Calculated properties

## Si-O hydrolysis step in acidic wet etching of SiO2 (modeled by the Si(OSiH3)F2-OSiH3 cluster) with aqueous H3O⁺, associative attack at 1 molar etchant, with 3 more water molecules included explicitly
LC-ωPBE-D3(BJ)/SMD//B3LYP-D4 results
remark: this method missed its lab check; probably too high, as the hydronium must stay beside the bond
free energy of the H-transfer transition state TS3 relative to the isolated reactants at 25 °C: 76.3 kJ/mol
ΔG_IM4 relative to the sum of the isolated reactants (adduct, T = 25 °C): 74.8 kJ/mol
Gibbs free energy of the fifth intermediate (adduct) relative to the separated reactants at 25 °C: 72.0 kJ/mol
G_rel of the 4th TS (Si–O bond-breaking step, 25 °C, separated reactants as reference): 81.2 kJ/mol
ΔG of the product complex vs. separated reactants (25 °C): 55.3 kJ/mol